| Formula | Symmetry | Case | Theory | Remark | Result |
|---|---|---|---|---|---|
| amorphous Al2O3 with 7.2 OH per nm² | - | reaction [C4H10O3Si]H* + MoCl5 → [C4H10O3Si]MoCl4* + HCl at a full inhibitor layer of butyltrihydroxysilane (bound by Si(nBu)(OH)3 + OH* → SiC4H11O3* + H2O; 3.6 per nm²), less one molecule per cell,, 1.11 nm² cell, gas at 10 Pa | transition-state theory on HSE06-D3(BJ)//r²SCAN+rVV10 | not checked against measurements; one patch of a glass that a learned potential made; the reference layer relaxed to a lower form; the slab has a lower form; with estimated vibrations | common logarithm of the net per-site reaction rate in s⁻¹ at 250 °C, competition from other reactions ignored 3.7; common logarithm of the net per-site reaction rate in s⁻¹ at 400 °C, competition from other reactions ignored 3.4; common logarithm of the net per-site reaction rate in s⁻¹ at 550 °C, competition from other reactions ignored 2.8 |
| underdense amorphous InGaZnO4 of density 5.53 g/cm³ | - | O atom (bonded to 3 In and 1 Zn; 2.65 Å from the defect) at an O vacancy holding one H (charge +1; as H on metal; the missing O was bonded to 3 In and 1 Zn; nearest metals In at 1.8 Å, In at 2.5 Å, In at 2.8 Å, In at 2.9 Å and Zn at 3.0 Å) | DFT (r2SCAN) | such values missed their lab check; a learned potential made the glass; the sign means little, as η is near 1 | oxygen-17 quadrupolar coupling C_Q -3.09 MHz; η_Q 0.97 |
| gas-phase reaction InCl2(NiPr2) → InHCl2 + iPrN=CMe2 | - | - | PBE0-D3(BJ) | - | imaginary frequency of the transition state (absolute value) 906 1/cm; interatomic distance between carbon and hydrogen in the transition state, for the bond that breaks 1.583 Å; interatomic distance between indium and nitrogen in the transition state, for the bond that breaks 2.159 Å; forming In-H bond length in the transition state 1.898 Å |
| c-boron nitride | - | H_i center, q = -1, without phonon-carrier scattering | PBEsol (partly with r²SCAN force constants) + T-matrix and Boltzmann transport | the same calculation in r2SCAN missed its lab check on dopants that give free carriers; the defect's scattering is probably a little low | phononic thermal conductivity at 300 K with 1 × 10¹⁷ defects per cubic centimeter 867 W/m-K; lattice component of the thermal conductivity at 300 K with 1 × 10¹⁸ defects per cm³ 851 W/m-K; k_L (300 K, defect conc. 1e19 cm⁻³) 737 W/m-K; lattice contribution to the thermal conductivity at 300 K with 1 × 10²⁰ defects per cm³ 436 W/m-K; phonon heat conductivity for 1 × 10²¹ defects per cubic centimeter at 300 K 196 W/m-K |
| clean Mo(110) surface | - | MoO2Cl2 adsorbed on a full inhibitor layer of trimethoxy(phenyl)silane (bound by SiPh(OMe)3 → SiC9H13O3* + ½ H2; 1.3 per nm²), lateral cell area: 1.54 nm² | r²SCAN+rVV10 | - | shortest O–Mo distance between the molecule and the surface (O in the molecule, Mo in the surface) 2.08 Å; min. d(Mo···Mo) between adsorbate and surface 2.63 Å; height of the precursor's Mo relative to the undisturbed layer's topmost non-H atom -3.3 Å; q_Bader of the adsorbed molecule -2.43 e |
| loss of one H atom from adsorbed CH3NC(CH3)NC to the Ru(0001) surface, leaving CH2NC(CH3)NC* and H* | - | - | optB88-vdW//rev-vdW-DF2 | not checked against measurements | ΔE_rxn (species adsorbed separately) -0.26 eV |
| unpassivated, adsorbate-free Si(001) surface, 2×1 | - | reaction SiHCl(g) → SiHCl* (addition to dangling bonds; the Si atom bridges the two sites) at neighbouring atoms of two dimers in one row (bare Ge and bare Ge), 2.36 nm² slab cell | rev-vdW-DF2//r²SCAN+rVV10 | not checked against measurements; a state with two lone dangling bonds may have a lower, spin-polarized form | reaction energy ΔE, separated reactants → product -2.25 eV |
| gas-phase ion-pair formation e⁻ + Ti(NMe2)(OH)2 → Ti(NMe2)(OH)⁺ + OH⁻ + e⁻ | - | - | B2GP-PLYP-D3(BJ)//ωB97X-D3(BJ) | not checked against measurements | thermodynamic energy threshold E_thr at 0 K 9.67 eV |
| gas-phase reaction LuF3 → LuF2 + F | - | - | PBE0-D3(BJ) | not checked against measurements | ΔH_diss(298 K) of the bond 606.0 kJ mol⁻¹; ΔrS(298 K, 1 bar) 131 J/(mol K) |
| free-standing (101) slab of polar orthorhombic (Pca21) HfO2 with 12 cation layers | - | polar c axis, F⁻ adsorption on the positive face and F-for-O substitution on the negative face, 1 of each per 36 Å² surface cell | r²SCAN+rVV10 | not checked against measurements | E_surf (mean of both faces, relative to the crystal and free HF and H2O at 0 K) 1.4 J/m²; E_form referenced to monoclinic P21/c bulk and free molecular HF and H2O at 0 K 305.2 meV per cation; relative energy of the parent bulk polymorph, referenced to bulk monoclinic P21/c 44.8 meV per cation; reaction energy per pair of surface charges added to the bare film, consuming HF and releasing H2O (negative = favorable) -5.193 eV; difference in vacuum energy level, positively poled face minus negatively poled face -0.41 eV; Δ(E_vac − E_VBM) relative to the bare film (bulk VBM, mean of the two faces) 0.54 eV |
| clean Pt(111) surface | - | one impact of a neutral 6.8 eV Xe atom, incident at 30° from the normal, on a line that passes 0.41 Å from Pt at the top and 0.81 Å from Pt 2.3 Å below the top, slab at 0 K, at the moment of the greatest force on the projectile | PBEsol on r²SCAN geometries | not checked against measurements; one trajectory, not a mean | potential energy referenced to the undisturbed surface and a distant projectile 3.77 eV |
| the reaction P2* → 2 P* on Al/Co-terminated CoAl(110) | - | - | harmonic transition-state theory on optB88-vdW//rev-vdW-DF2 | the same calculation in rev-vdW-DF2 missed its lab check on barriers; the saddle has no imaginary mode on a rigid slab | log₁₀ of the forward rate constant k_f (s⁻¹) at 200 °C 11.1; log₁₀ of the forward rate constant k_f (s⁻¹) at 300 °C 11.4; log₁₀ of the forward rate constant k_f (s⁻¹) at 400 °C 11.6; log10 of the reverse reaction rate per site in s⁻¹ at unit coverages and 300 °C 4.9 |
| xenon–barium neutral-atom pair in isolation | - | lowest state identified, spin-unrestricted SCF | scalar-relativistic r²SCAN | - | difference between the numbers of majority- and minority-spin electrons at 4 Å 0.00; difference between the numbers of majority- and minority-spin electrons at 4.4 Å 0.00 |
| amorphous Ta2O5 film surface with an areal OH density of 4.7/nm² | - | reaction [C2H5O]* + Hf(NMe2)4 → NMe2* + [C2H5O]Hf(NMe2)3 (Hf(NMe2)4 = tetrakis(dimethylamido)hafnium) at a full inhibitor layer of ethanol (bound by EtOH + OH* → C2H5O* + H2O; 4.7 per nm²), 1.27 nm² supercell, gas pressure 10 Pa | transition-state theory on optB88-vdW//r²SCAN+rVV10 | not checked against measurements; from a constrained structure, not a true saddle; in the adsorbed product the ligand only bridges to the surface; one patch of a glass that a learned potential made; the products lie above the transition state; the slab has a lower form; with estimated vibrations | base-10 logarithm of the reverse rate coefficient in s⁻¹ at 250 °C 4.6 |
| Gd-doped m-HfO2 (P21/c), 6.25 cat% Gd, with 1.56% compensating O vacancies | - | coherent with the (111) plane of the polar phase at +3% biaxial strain, in its own most stable orientation, one SQS supercell (Hf30Gd2O63) | r²SCAN+rVV10 | not checked against measurements; 4f levels left out | theoretical bandgap energy (counting any defect levels) 4.3 eV |
| gas-phase reaction Hf(MeCp)2Me(OMe) + H2O → Hf(MeCp)2Me(OH) + MeOH | - | - | PBE0-D3(BJ) | - | imaginary frequency of the transition state (absolute value) 581 1/cm; interatomic distance between oxygen and hydrogen in the transition state, for the bond that breaks 1.218 Å; interatomic distance between hafnium and oxygen in the transition state, for the bond that breaks 2.201 Å; forming O-H bond length in the transition state 1.162 Å; forming Hf-O bond length in the transition state 2.286 Å |
| HCN(ads) on the mixed Si–Ti termination of C54-TiSi2(131) (unit cell edges a < b < c) | - | - | rev-vdW-DF2 | the surface itself rearranges | shortest C–Si bond length between adsorbate and surface 1.86 Å; shortest C–Ti bond length between adsorbate and surface 2.28 Å; shortest N–Ti bond length between adsorbate and surface 1.87 Å; adsorbate C–H bond length 1.10 Å; adsorbate C–N bond length 1.33 Å |
| bare Cu(111) | - | C atom (bonded to O and 2 C, and to Cu of the surface; C-O 1.31 Å, C-C 1.40 to 1.53 Å, C-surface Cu 2.36 Å) of intact adsorbed hexafluoroacetylacetone (enol), coverage 1.14 per nm² | PBEsol ΔSCF on r²SCAN+rVV10 geometries | not checked against measurements | core-level C 1s binding-energy shift (relative to C bonded to O and 2 C in gaseous Hhfac, 1.23, 1.43 and 1.54 Å from its heavy neighbours, after adding the adsorbate-free surface's work function) -3.69 eV |
| wurtzite GaN with 2.08% Li and 4.17% Si on the cation sublattice | - | 0 GPa, Ga45Si2LiN48 quasirandom supercell, single configuration, one polar domain | DFT (r2SCAN) | not checked against measurements | piezoelectric coefficient e33 0.74 C/m²; piezoelectric coefficient e31 -0.41 C/m²; piezoelectric coefficient e15 -0.28 C/m²; e31,eff of a substrate-clamped thin film -0.58 C/m² |
| (01-12) face of α-AlF3 after addition of one AlF3 formula unit | - | reaction Al* + F* + H2(g) → AlH* + HF(g) at the added Al atom (originally bonded to 5 F), lateral cell area of 1.92 nm² | RPBE//r²SCAN+rVV10 | not checked against measurements | ΔE of ligand uptake 1.48 eV |
| initially bare wurtzite ZnO(10-10), after replacing 1.5 O per nm² by 2 F each | - | reaction O(surface) + 2 HF(g) → 2 F(surface) + H2O(g), 1.34 nm² cell | HSE06//r²SCAN+rVV10 | not checked against measurements | average ΔE of reaction over the coverage range from zero to the present coverage -1.60 eV; mean reaction energy between 0.7 nm⁻² and this coverage -1.67 eV |
| O-site vacancy in amorphous quaternary In–Ga–Zn–O, In:Ga:Zn = 5:1:6 | - | 162-atom supercell, sample 3 | DFT (r2SCAN) | a learned potential made the glass; not checked against measurements; corrected for the glass's own relaxation | macroscopic migration barrier, highest saddle on the easiest long-range path minus deepest-site energy, q = +2 1.46 eV |
| Al(CH3CH(CH2)CH3)Br2(ads) on Al3Ti(110) with outermost Al layer | - | - | detailed balance with unit sticking on r²SCAN+rVV10//rev-vdW-DF2 | the same calculation in rev-vdW-DF2 missed its lab check on binding energies | log₁₀ of the desorption rate coefficient in s⁻¹ at 200 °C -3.4; log₁₀ of the desorption rate coefficient in s⁻¹ at 300 °C 0.3; log₁₀ of the desorption rate coefficient in s⁻¹ at 400 °C 2.9 |
| gaseous Se(NMe2)(OH) | - | name: (dimethylamido)(hydroxo)selenium | ωB97M-V without VV10//ωB97X-D3(BJ) | not checked against measurements | mean static electronic polarizability ⟨α⟩ 10.1 Å3 |
| iridium | Fm-3m, No. 225 | P–vacancy complex | DFT (r2SCAN) | not checked against measurements; the small cell strains the interstitial, raising its energy | log10 of the vacancy-to-host-atom ratio at which half of the phosphorus is trapped at 100 °C -51.8; log10 of the vacancy-to-host-atom ratio at which half of the phosphorus is trapped at 400 °C -29.7; log10 of the vacancy-to-host-atom ratio at which half of the phosphorus is trapped at 800 °C -19.5 |
| one Na atom on a free-standing h-BN monolayer with a four-atom vacancy (one B atom plus its three nearest neighbors removed) | - | - | rev-vdW-DF2 on r²SCAN+rVV10 geometries | not checked against measurements | trans-sheet penetration energy barrier measured from the as-landed position 0.55 eV |
| the reaction Ni(CH2CHCH2)(Cp)* → Ni(Cp)* + CH2CHCH2* on Ni/Si-terminated NiSi(111) precovered with 2.6 Si per nm² | - | 1.16 nm² cell | RPBE//rev-vdW-DF2 | the clean surface was searched harder than the layer | difference in gas-referenced transition-state energy between the covered and clean surfaces (covered − clean) 0.09 eV |
| In4AsP3 | P-43m, No. 215 | Cl_P center, atomically ordered alloy | r²SCAN+rVV10 | - | Q_Bader(Cl), q = +2 -0.69 e; Q_Bader(Cl), q = 0 -0.73 e |
| slab model of the monoclinic ZrO2 (110) surface (P21/c, free-standing, 8 cation layers) | - | 3 O per face in a 39 Å² surface unit cell, each replaced with 2 F | one-shot HSE06 on r²SCAN+rVV10 orbitals and geometries | not checked against measurements; the k-mesh can miss a band edge | electron affinity from the bulk CBM, averaged over both surfaces 5.14 eV |
| sinoite (disilicon dinitride oxide) | - | C_N–C_N, charge +1, spin 1/2, about C1 symmetry, nucleus: Si with 1 O at 1.61 Å, 2 N at 1.72 Å and 1 C at 1.87 Å, 1.87 Å from the atom with the most spin | PBEsol on HSE06 geometries | this charge is never the stable one | spin density integrated over the atom's Voronoi cell 0.008 electrons |
| nitrogen-containing SiO2 on the (001) surface of silicon | - | Si atom (bonded to 1 F at 1.66 Å, 1 N at 1.73 Å and 2 Si at 2.33 to 2.37 Å; bonded to the added F; 1.3 Å into the Si from the interface) at a regular Si-Si bond with added 2 F (charge 0; 1.3 Å into the Si from the interface) in a stack | HSE06 ΔSCF | atoms' shifts narrowly missed their lab check; one small model of the interface; the frozen core made Si's shifts 12% too large in test molecules | ΔE_B(Si 2p) relative to the same atom in the defect-free system 1.07 eV |
| amorphous Ga-Zn-O with Ga:Zn = 1:1 | - | Zn atom (bonded to 4 O at 1.88 to 2.08 Å), non-defective cell, melt-quench realization 1 | LAK on r²SCAN geometries | such values missed their lab check; a learned potential made the glass | C_Q (e²qQ/h) of ⁶⁷Zn 38.1 MHz |